First-principles data

Compound & System & Functional & Remark & Result \\
\hline
reaction Mo(C6H6)(CO)3* + O* → Mo(CO)3* + cyclo[CH(O)CHCHCHCHCH]* on Mo(110) & - & harmonic transition-state theory on optB88-vdW//rev-vdW-DF2 & the same calculation in rev-vdW-DF2 missed its lab check on barriers; only an estimate, as no saddle converged & log10(kf/s⁻¹) at 200 °C, per site at unit coverages -21.8; log10(kf/s⁻¹) at 300 °C, per site at unit coverages -15.7; log10(kf/s⁻¹) at 400 °C, per site at unit coverages -11.4; log10 of the site-normalized backward rate constant in s⁻¹ at unit coverages, 300 °C -5.2 \\
the reaction Ru(Me-amd)(CO)2* → Ru(Me-amd)(CO)* + CO* on Ru(10-15) & Me-amd: N,N'-dimethylacetamidinate & harmonic transition-state theory on rev-vdW-DF2 & this method missed its lab check on barriers & log10 of the forward rate constant in s⁻¹ at 200 °C 12.0; log10 of the forward rate constant in s⁻¹ at 300 °C 12.2; log10 of the forward rate constant in s⁻¹ at 400 °C 12.3; log10 of the site-normalized backward rate constant in s⁻¹ at unit coverages, 300 °C 10.9 \\
reaction Rh(cod)(Cp)* → Rh(cyclo[CCHCHCHCH])(cod)* + H* on Rh(111) precovered with 1.3 (Cp) per nm² & 1.57 nm² cell, cod: 1,5-cyclooctadiene & harmonic transition-state theory on RPBE//rev-vdW-DF2 & may be too fast, as any rise to the separated fragments isn't counted; the reactant is unbound in this method, so this means little & log10 of the forward rate constant in s⁻¹ at 200 °C 10.1; log10 of the forward rate constant in s⁻¹ at 300 °C 10.5; log10 of the forward rate constant in s⁻¹ at 400 °C 10.9 \\
elementary step BH₂OC(CF₃)(CHC(CF₃)(O))* → BHOC(CF₃)(CHC(CF₃)(O))* + H* over the Ir(211) slab & - & harmonic transition-state theory on RPBE//rev-vdW-DF2 & a bond is so stretched that an adsorbate may be little more than its pieces; the barrier may be far too high, as the path may not begin at the reactant's lowest pose & log10 of the forward rate constant in s⁻¹ at 200 °C 2.5; log10 of the forward rate constant in s⁻¹ at 300 °C 4.3; log10 of the forward rate constant in s⁻¹ at 400 °C 5.5 \\